When the Ni-Co-Cu-In compound Ni6Co2CuIn6 (R-3) is calculated with PET-OMat-S (machine-learned potential), the cell volume per atom is 16.1 Å3/atom.

When a neutral Y vacancy (site 1 of 2) in CaLaY2Ru (P4/mmm) (30-atom cell, from the pure elements) is calculated with DFT-r2SCAN, the defect formation energy is 1.79 eV.

When the (110) surface of Ir2ZnAl (Fm-3m) (10.6 Å film) is calculated with HISS+SOC, the calculated band gap is 0.00 eV.

When the (0 1 0) facet of zirconium cobalt sulfide Zr2CoS4 (Cm) (film thickness 5.4 Å) is calculated with DFT-r2SCAN, the highest spin moment of any atom is 1.947 μ_B.

When the iron nickel boride FeNi3B2 (Fmm2) is calculated with PET-OMat-S (machine-learned potential), the E_f is -0.25 eV atom⁻¹.

We ran WC on the (0 1 0) facet of calcium zirconium oxide Ca2ZrO4 (Pbam) (film thickness 14.7 Å) and found that its ionization potential is 4.59 eV.

When the (0 1 0) facet of PtSeTe (P2_1/m) (film thickness 5.9 Å) is calculated with DFT-r2SCAN, the density of states N(E) averaged over approximately E_F ± 0.2 eV is 0.433 states/eV per atom.

We ran optB86b-vdW on the Sr-Zn-Ga-Al compound Sr2ZnGa3Al4 (P-4m2) and found that its density of states N(E) averaged over approximately E_F ± 0.4 eV is 0.258 states/eV per atom.

When the (10-10) facet of Co-Al compound CoAl3 (P-3m1) (film thickness 14.6 Å) is calculated with BLYP, the density of states N(E) averaged over approximately E_F ± 0.2 eV is 0.633 states/eV per atom, the spin polarisation near the Fermi level is -7.88 % and the highest spin moment of any atom is 0.596 μ_B.

We ran DFT-r2SCAN on the barium platinum iridium germanide BaPtIrGe2 (I-4m2) and found that its density of states N(E) averaged over approximately E_F ± 0.4 eV is 0.409 states/eV per atom.

We ran r²SCAN+SOC on the (11-20) facet of titanium(II) selenide (TiSe) (P-6m2) (film thickness 10.1 Å) (remark: doubtful: it includes the strain energy of another functional's geometry) and found that its surface energy per unit area is 1.28 J/m².

Experiment gives bulk K2CdSnS4 (monoclinic) a band gap of 2.2 eV. We ran DFT-r2SCAN on the (0 0 1) facet of potassium cadmium tin sulfide K2CdSnS4 (I-42m) (film thickness 13.4 Å) and found that its calculated band gap is 0.59 eV.

When zirconium-site titanium (TiZr) in hafnium zirconium oxide HfZrO (P2_1/c) (site fraction 1/8) is calculated with DFT-PBEsol, the density of states N(E) averaged over approximately E_F ± 0.4 eV is 0.442 states/eV per atom.

We ran DFT-PBEsol on nitrogen-site carbon (CN) (site 1 of 4) in ordered Sc0.5Al0.5N (C2/m) (site fraction 1/16) and found that its ΔE_sub is 4.23 eV.

When As substituting for Al (site 1 of 2) in D022 TiAl3 (I4/mmm) (1 in 27) is calculated with DFT-HSE06 (remark: doubtful: it includes the strain energy of another functional's geometry), the ΔE_sub is -0.37 eV.

We ran SCAN+rVV10 on ordered W0.75Mo0.25Ge0.25Si1.75 (Imm2) and found that its density of states N(E) averaged over approximately E_F ± 0.4 eV is 0.107 states/eV per atom.

We ran mBEEF on iron-site rhenium (ReFe) (site 1 of 2) in 6H-BaFeO3 (P6_3/mmc) (site fraction 1/6) (remark: doubtful) and found that its density of states N(E) averaged over approximately E_F ± 0.4 eV is 0.206 states/eV per atom, its spin polarisation near the Fermi level is -94.66 %, its net spin magnetization integrated over the cell is 19.01 μ_B and its highest spin moment of any atom is 3.978 μ_B.

We ran DD-r²SCANH on NaBa4B3N6 (Im-3m) and found that its calculated largest E_g near the Fermi energy is 4.138 eV and its calculated energy gap between occupied and unoccupied states is 4.138 eV.

When a (010) thin film of scandium orthoaluminate (ScAlO3) (≈8-Å-thick layer, indices in the ordered crystal's lattice basis) is calculated with DFT (LDA), the ionization potential is 5.66 eV.

We ran HSE12s on the Ti-Nb-In compound Ti2Nb2In (C2/m) and found that its calculated band gap is 0.00 eV.

We ran DFT-PBEsol on a neutral sodium vacancy defect (VNa) in sodium hexafluorobismuthate (NaBiF6) (R-3) (32-atom simulation cell, with respect to the elemental phases) (remark: doubtful: it relaxed to a cell whose proportions differ from the given one's by over 8%) and found that its defect formation energy is 7.62 eV.

When the (110) surface of Ag5Cu (P4/mmm) (4.0 Å film) is calculated with DFT-r2SCAN, the mean nearest-neighbour distance is 2.711 Å, the vertical distance between the film's topmost and bottommost nuclei is 2.116 Å and the shortest interatomic distance is 2.572 Å.

When the (1 0 1) facet of Ni-Cu compound Ni5Cu (P4/mmm) (film thickness 9.6 Å) is calculated with DFT-r2SCAN, the work function is 4.41 eV.

We ran N12 on the potassium lithium thallium antimonide KLiTlSb (R3m) (remark: doubtful: the gap is so narrow that the bands may be inverted) and found that its conduction-band effective mass is 0.27 m0.